{"compound": "ScMnSi", "system": "(100) film, about 8 Å thick (on the ordered crystal's own axes), with Cr for the outermost Mn", "method": "HSE06 hybrid DFT", "density of states within about 0.2 eV of the Fermi level [states/eV per atom]": 0.462, "spin polarisation near the Fermi level [%]": 10.29, "largest spin moment on one atom [μB]": 3.423}